| Formula | Space group | Case | Theory | Remark | Result | experiment |
|---|---|---|---|---|---|---|
| PdPtSe2 | No. 160 | - | rev-vdW-DF2 | - | atomic volume 19.7 A^3/atom | - |
| HfTa2Mo2C5 | No. 12 | shear strain of +1.5% between the [100] and [010] directions | r2SCAN | - | calculated bandgap 0.00 eV | - |
| Sn2GeSiO8 | I-4 | - | PBEsol | - | atomic volume 10.3 A^3/atom | - |
| Al2NP | No. 156 | - | PET-MAD-S 1.6 (machine-learned potential) | - | elastic stiffness constant C44 61.17 GPa | - |
| HfSi3C2Ge2 | No. 156 | - | PBE | doubtful: it includes the strain energy of another functional's geometry | enthalpy of formation 0.10 eV atom⁻¹ | - |
| Ba2AlTaO6 | No. 225 | initial space group R-3 | PBE | doubtful: it includes the strain energy of another functional's geometry | energy difference ΔE with respect to the Fm-3m phase 0.10 meV atom⁻¹ | - |
| LaYAl2O6 | R32 | -0.5% uniaxial strain along [0001] | AM05 | - | calculated bandgap 4.50 eV | - |
| ZnSnO3 | No. 155 | - | HSEsol | - | calculated bandgap 2.87 eV | ZnSnO3 (phase not stated): band gap 3.5 eV (1e+20 carriers per cm³) |
| ordered Hf0.75Ti0.25O2 | No. 215 | - | HSE06 | - | calculated bandgap 5.03 eV | - |
| Zr3Si3N8 | No. 6 | - | PBEsol | doubtful | hole effective mass mh* harmonically averaged over directions 1.462 m_e | - |
| TiTaO4 | No. 36 | 5 GPa | PET-OMat-S (machine-learned potential) | - | atomic volume 11.9 A^3/atom | - |
| Hf4TiCN4 | No. 160 | ε_biax = -4.5% in the (0001) plane, all other strains zero | PBEsol | - | nearest-neighbor distance averaged over all atoms 2.153 angstrom; smallest first-neighbour distance of hafnium 2.170 angstrom; longest Hf bond length in the first coordination shell 2.206 angstrom | - |
| Rb2CuCl4 | Cmce | - | PBEsol | - | highest spin magnetic moment among all atomic sites 0.475 μ_B | - |
| YSc2In2N5 | No. 166 | ε_biax = +1.6% in the (0001) plane, all other strains zero | PET-OMAD-S (machine-learned potential) | - | strain energy per atom 8.443 meV atom⁻¹; average of the two in-plane principal stresses (tension taken as positive) 6.612 GPa | - |
| In3Al3AsSb5 | No. 25 | +1% biaxial strain parallel to (001) | r2SCAN | - | longest Sb bond length in the first coordination shell 2.816 angstrom; strain component in the direction normal to (001) -1.026 % | - |
| TiVO4 | No. 30 | -1.2% biaxial strain parallel to (100) | PBEsol | - | longest V bond length in the first coordination shell 1.979 angstrom; strain component in the direction normal to (100) 1.043 % | - |
| CsReN2F2 | C2/c | +2% uniaxial strain along [100] | PBEsol | - | a 9.401 angstrom; lattice parameter b 7.958 angstrom; c lattice constant 6.507 angstrom; volumetric mass density 5.628 g/cm3; nearest-neighbor distance averaged over all atoms 2.014 angstrom; smallest first-neighbour distance of nitrogen 1.744 angstrom | - |
| fcc Ni | - | - | r2SCAN | - | magnetic moment per atom 0.72 Bohr magnetons per atom | saturation moment per atom 0.604 μB (extrapolated to 0 K) |
| GeSSe | P3m1 | - | LAK | - | electron band mass 0.35 m_e | - |
| LaAg3Si2 | No. 191 | - | MACE-MPA-0 (machine-learned potential) | - | G_VRH 17.82 GPa; modulus of elasticity (Hill average) 49.90 GPa; elastic stiffness constant C11 95.99 GPa; elastic stiffness constant C12 82.74 GPa; elastic stiffness constant C13 64.04 GPa; elastic stiffness constant C33 139.6 GPa | - |
| Ba2TiSnO6 | No. 225 | +2.4% biaxial strain parallel to (001) | rigid-ion Morse (force field) | - | strain energy per atom 10.78 meV atom⁻¹; average of the two in-plane principal stresses (tension taken as positive) 5.158 GPa | - |
| ordered Cd0.5Zn0.5Te | No. 160 | - | Stillinger-Weber (force field) | - | elastic stiffness constant C44 16.65 GPa; Poisson's ratio (Hill) 0.316; polycrystalline longitudinal sound velocity 3.613 km s⁻¹; shear sound speed (polycrystalline) 1.875 km s⁻¹; Debye temperature from elastic constants 198.9 K | - |
| MnFeNi6 | No. 123 | - | PBEsol | - | magnetic moment per atom 1.24 Bohr magnetons per atom | - |
| spinel CoFe2O4 | - | - | rigid-ion Morse (force field) | - | atomic volume 10.3 A^3/atom | - |